Calculated properties

crystal & symmetry & method & volume per atom [Å³ per atom] \\
\hline
GaMn$_{2}$Ru$_{3}$ & Cmmm & r²SCAN & 13.4 \\
CoGa$_{5}$ & I4/mcm & r²SCAN & 15.6 \\